r²SCAN predicts that GdMoO4F (space group P2_1/c) has a quadrupole coupling size (Mo) of 2.91 MHz, a highest NQR line (Mo) of 0.801 MHz, a field gradient Vzz (F) of -2.45 ×10²¹ V/m² and a field gradient's asymmetry (F) of 0.87.